DFT results

| formula | theory | activation barrier relative to the adsorbed reactant [eV] |
|---|---|---|
| the reaction SiH(CH3)2* → Si(CH3)2* + H* on Mo(110) | RPBE//rev-vdW-DF2 | 0.16 |
| CHCHCCHO(a) → CHCHCCO(a) + H(a) on the Ru(10-15) facet | RPBE//rev-vdW-DF2 | 0.91 |